First-principles data

Task: estimate the r2SCAN result for Rh4B3 (space group R-3m).
Answer: volume 11 Å³/atom

Task: estimate the r2SCAN result for Sr8Rh5 (space group Pm-3m).
Answer: elastic constant (C11) 78.4 GPa, elastic constant (C12) 17.5 GPa and elastic constant (C44) 7.8 GPa

Q: What does r2SCAN+U give for MnAlTeO6 (space group C2/c, no. 15)?
A: The bulk modulus is 165 GPa.

Q: What does r2SCAN give for RhPt2Zn (space group P4/mmm, no. 123)?
A: The resistivity times mean free path along worst axis is 25.4 ×10⁻¹⁶ Ω m².

Task: estimate the r2SCAN result for BaNi6Ga4 (space group P-6m2, no. 187).
Answer: states at the Fermi level 0.56 per eV per atom

Task: estimate the r2SCAN result for NbFeRu2 (space group Fm-3m).
Answer: energy of formation -0.2 eV/atom

Task: estimate the r2SCAN result for half-Heusler TiPtSn.
Answer: bulk modulus 151 GPa

Q: What does r2SCAN give for P2SeO7 (space group Pa-3, no. 205)?
A: The electrons per atom (filled shells, P 3p) is 1.1, the band centre from the valence band top (filled shells, P 3p) is -5.85 eV, the electrons per atom (filled shells, Se 4p) is 1.9, the band centre from the valence band top (filled shells, Se 4p) is -7.51 eV, the electrons per atom (filled shells, O 2p) is 4.9 and the band centre from the valence band top (filled shells, O 2p) is -3.25 eV.

Q: What does r2SCAN give for W2P3 (space group C2/m, no. 12)?
A: The plasma frequency is 2.89 eV, the rms Fermi velocity is 4.03 ×10⁵ m/s, the resistivity times mean free path is 26.2 ×10⁻¹⁶ Ω m², the lowest plasma frequency is 2.08 eV, the highest plasma frequency is 3.91 eV and the resistivity times mean free path along best axis is 16.4 ×10⁻¹⁶ Ω m².

Task: estimate the r2SCAN+rVV10 result for Cs2PbGeBr6 (space group Fm-3m).
Answer: mean Bader basin volume (Cs) 42.2 Å³, mean Bader basin volume (Pb) 23.8 Å³, mean Bader basin volume (Ge) 16.6 Å³ and mean Bader basin volume (Br) 40.2 Å³

Task: estimate the r2SCAN result for NbNi2B2 (space group Cmc21, no. 36).
Answer: unscreened plasma energy of free electrons 3.30 eV, least unscreened plasma energy over polarisations 2.55 eV, lowest plasmon 21.82 eV, sunlight absorbed by an opaque piece 42 %, daylight through a 10 nm film 23 % and width of hyperbolic range 0.00 eV

Q: What does r2SCAN give for Ti2Ir5Pt (space group Pbam, no. 55)?
A: The colour CIELAB (L*) is 83, the colour CIELAB (a*) is 0.00, the colour CIELAB (b*) is -3 and the colour CIELAB (C*) is 3.

Task: estimate the r2SCAN+U result for Sr2La3CoFe4O15 (space group R3m).
Answer: electrons per atom (filled shells, Fe 3d) 5.6, band centre from the Fermi level (filled shells, Fe 3d) -5.89 eV, electrons per atom (filled shells, O 2p) 5.0 and band centre from the Fermi level (filled shells, O 2p) -2.83 eV

Task: estimate the HSE06 result for CsSrDyCl6 (space group P312, no. 149) (remark: 4f levels left out).
Answer: calculated least direct gap 7.02 eV

Task: estimate the r2SCAN+U result for K2Cu3FeF12 (space group P1, no. 1).
Answer: field gradient Vzz (Fe) -4.85 ×10²¹ V/m² and field gradient's asymmetry (Fe) 0.69

Q: What does r2SCAN shifted to the HSE06 gap give for TlRh(CO3)2 (space group R-3, no. 148)?
A: The onset of direct absorption at 1 per μm is 3.77 eV, the calculated onset above band gap is 0.20 eV, the onset of direct absorption at 10 per μm is 4.05 eV, the direct absorption at 589 nm is 0.00 per μm and the efficiency of an ideal solar cell 0.5 μm thick by direct absorption is 0.4 %.

Q: What does r2SCAN+rVV10 give for La5Zn2N2 (space group Ima2, no. 46)?
A: The plasma frequency is 1.85 eV, the rms Fermi velocity is 2.31 ×10⁵ m/s, the resistivity times mean free path is 36.4 ×10⁻¹⁶ Ω m², the lowest plasma frequency is 1.15 eV, the highest plasma frequency is 2.28 eV and the resistivity times mean free path along best axis is 26.3 ×10⁻¹⁶ Ω m².

Task: estimate the r2SCAN+rVV10 result for Y4AlTeSe2 (space group P2/m, no. 10).
Answer: states at Fermi level with spin-orbit coupling 0.38 per eV per atom

Q: What does r2SCAN give for Ni6CuZn5 (space group Immm, no. 71)?
A: The interband ε2 (0.5 eV) is 24, the interband ε2 (0.75 eV) is 26, the interband ε2 (1 eV) is 28, the interband ε2 (1.25 eV) is 25, the interband ε2 (1.5 eV) is 22 and the interband ε2 (2 eV) is 14.

Task: estimate the r2SCAN result for Y4GeSiS2 (space group I-4m2).
Answer: elastic constant (C11) 192 GPa, elastic constant (C12) 25.4 GPa, elastic constant (C13) 24.2 GPa, elastic constant (C33) 178 GPa, elastic constant (C44) 40.2 GPa and elastic constant (C66) 45.9 GPa

Task: estimate the r2SCAN result for Y4CoCu3 (space group P4/mmm, no. 123) (remark: metallic, and in good metals electrons carry most of the heat).
Answer: bulk over shear modulus 1.93, longitudinal sound speed 4.50 km/s, transverse sound speed 2.49 km/s, mean sound speed 2.78 km/s, Debye temperature 302 K and minimum lattice thermal conductivity 0.70 W/(m K)

Task: estimate the r2SCAN result for Mg2Ni2In3 (space group C2/m, no. 12).
Answer: shear modulus 32.7 GPa, Young's modulus 86.2 GPa, Poisson ratio 0.32, density 6.49 g/cm³, hydrostatic bulk modulus 77.8 GPa and universal anisotropy index 0.70

Task: estimate the r2SCAN shifted to the HSE06 gap + SOC result for Fr2LiAl3F12 (space group R-3m, no. 166).
Answer: refractive index at long wavelengths 1.47, electronic permittivity 2.17, refractive index at 589 nm 1.48, birefringence at long wavelengths 0.001, birefringence at 589 nm 0.001 and Abbe number 100

Q: What does r2SCAN give for LaYMgAg (space group F-43m, no. 216)?
A: The mean Bader charge (La) is 0.99 e, the mean Bader charge (Y) is 1.27 e, the mean Bader charge (Mg) is -0.49 e and the mean Bader charge (Ag) is -1.77 e.